o-HfO₂ (Pca2₁, orthorhombic), tantalum–magnesium complex (Ta_Hf–Mg_Hf), charge 0, spin 1/2, about C1 symmetry, nucleus: O with 3 Hf at 2.01 to 2.22 Å, 2.58 Å from the atom with the most spin | DD-PBE0 on HSE06 geometries (remark: this charge is never the stable one; the electron may be partly the host's own) | ¹⁷O A_iso -12.4 MHz | anisotropic part b of the ¹⁷O hyperfine interaction (A∥ = a_iso + 2b) -12.8 MHz | ¹⁷O quadrupole coupling constant 1.89 MHz | net spin within the atom's Voronoi cell 0.073 electrons
monoclinic ZrO₂, hydrogen–tantalum complex (Hᵢ–Ta_Zr), charge +1, spin 1/2, about C1 symmetry, nucleus: O with 1 H at 1.92 Å, 1 Ta at 2.06 Å and 2 Zr at 2.10 to 2.17 Å, 2.06 Å from the atom with the most spin | r2SCAN on HSE06 geometries (remark: this charge is never the stable one; in a test radical the isotropic part was over 25% off the all-electron value) | ¹⁷O A_iso 0.23 MHz | anisotropic part b of the ¹⁷O hyperfine interaction (A∥ = a_iso + 2b) -2.62 MHz